* cubic CaBa<sub>2</sub>TeO<sub>6</sub> (Fm-3m, no. 225): HSE formation enthalpy -2.43 eV/atom
* ZrTi2O3 (P-6): r²SCAN formation enthalpy -2.80 eV/atom
* Y4Ir4B7 (P1): r²SCAN formation enthalpy -0.74 eV/atom
* hexagonal ScAuO<sub>2</sub> (P6<sub>3</sub>/mmc, no. 194): r2SCAN+rVV10 formation enthalpy -2.46 eV/atom
* tetragonal OsTcZr<sub>2</sub> (P4/mmm, no. 123): r²SCAN formation enthalpy -0.53 eV/atom
* cubic ZnCuSb (F-43m, no. 216): HSE formation enthalpy 0.07 eV/atom
* orthorhombic PtPdI<sub>8</sub> (Cmmm, no. 65): rev-vdW-DF2 formation enthalpy -0.10 eV/atom
* monoclinic CoCuO<sub>2</sub> (C2/m, no. 12): r2SCAN+U formation enthalpy -1.00 eV/atom
* triclinic NbSe<sub>2</sub>Br<sub>2</sub> (P-1, no. 2): r2SCAN+rVV10 formation enthalpy -0.90 eV/atom
* NbSe2I2 (C2/m): r2SCAN+rVV10 formation enthalpy -0.56 eV/atom
* LiAl3 (I4/mmm): r²SCAN formation enthalpy -0.07 eV/atom
* trigonal YbLa<sub>2</sub>Si<sub>2</sub>Te<sub>2</sub> (P-3m1, no. 164): r²SCAN formation enthalpy -1.38 eV/atom
* cubic NiLi<sub>2</sub>Ge (F-43m, no. 216): GGA-PBEsol formation enthalpy -0.38 eV/atom
* monoclinic Ir<sub>2</sub>AuS<sub>4</sub> (P2/m, no. 10): r²SCAN formation enthalpy -0.35 eV/atom
* SmMo2Si2C (#123): r²SCAN formation enthalpy -0.49 eV/atom
* tetragonal erbium niobate (I4<sub>1</sub>/a, no. 88): r²SCAN formation enthalpy -3.49 eV/atom
* hexagonal Ru<sub>3</sub>TcSc<sub>2</sub> (P6<sub>3</sub>/mmc, no. 194): r²SCAN formation enthalpy -0.39 eV/atom
* trigonal Bi<sub>2</sub>YLi<sub>3</sub>Se<sub>2</sub>S<sub>4</sub> (P-3m1, no. 164): r2SCAN+D4 formation enthalpy -1.27 eV/atom
* orthorhombic dysprosium chromite (Pnma, no. 62): r2SCAN+U formation enthalpy -3.26 eV/atom
* hexagonal Ru<sub>2</sub>YB<sub>2</sub> (P6<sub>2</sub>22, no. 180): r²SCAN formation enthalpy -0.54 eV/atom
* NaCl-type thallium bromide: r2SCAN+rVV10 formation enthalpy -0.92 eV/atom; vs observed: TlBr (Pm-3m): formation enthalpy = -172 kJ/mol (298 K)
* rhombohedral Ga<sub>3</sub>InSe<sub>4</sub> (R3m, no. 160): r2SCAN+rVV10 formation enthalpy -0.65 eV/atom
* CuTm3GeS7 (P63), spin-restricted: r²SCAN formation enthalpy -1.65 eV/atom
* orthorhombic Cu<sub>2</sub>BaS<sub>2</sub>: r²SCAN formation enthalpy -1.12 eV/atom